compound  system  theory  remark  initial-state In 1s core-level shift (CLS) from the mean In binding energy in the defect-free film [eV]  In 1s binding energy shift in the initial-state approximation, relative to the same atom without the defect [eV]
amorphous In-Ga oxide (In:Ga = 1:2)  In atom (bonded to 5 O; 3.53 Å from the defect) at interstitial H (charge -1; as H on metal; nearest metals Ga at 1.5 Å, Ga at 2.8 Å, Ga at 3.0 Å, Ga at 3.3 Å and In at 3.4 Å)  r²SCAN  not checked against measurements; a learned potential made the glass; usually not the lowest form at this charge; without the cell's charged background, about 0.2 eV higher per unit of positive charge; with the core hole its sign may differ  -0.23  -0.17
amorphous In-Ga-Zn oxide (In:Ga:Zn = 10:1:1)  In atom (bonded to 6 O; 3.72 Å from the defect) at interstitial H (charge -1; as H on metal; nearest metals In at 1.7 Å, Zn at 2.2 Å, Ga at 3.0 Å, In at 3.1 Å and In at 3.5 Å)  r²SCAN  not checked against measurements; a learned potential made the glass; usually not the lowest form at this charge; includes a lasting rearrangement of the glass; without the cell's charged background, about 0.2 eV higher per unit of positive charge; with the core hole its sign may differ  0.69  -0.02
amorphous In2O3  In atom (bonded to 6 O; 2.74 Å from the defect) at interstitial H (charge -1; as a hydroxyl; nearest metals In at 2.6 Å, In at 2.7 Å, In at 2.7 Å, In at 2.9 Å and In at 2.9 Å)  r²SCAN  not checked against measurements; a learned potential made the glass; metals trap two of the electrons, and in HSE06 such forms are almost never as stable as charge +1; includes a lasting rearrangement of the glass; without the cell's charged background, about 0.2 eV higher per unit of positive charge; with the core hole its sign may differ  -0.18  -0.15
amorphous In-Zn oxide (In:Zn = 2:1)  In atom (bonded to 5 O; 3.22 Å from the defect) at two interstitial H from a split H2 (charge 0; as one H on metal and a hydroxyl; the metals nearest to either H are Zn at 1.6 Å, Zn at 2.4 Å, In at 2.5 Å, Zn at 2.6 Å and In at 2.7 Å)  r²SCAN  not checked against measurements; a learned potential made the glass; with the core hole its sign may differ  0.03  -0.06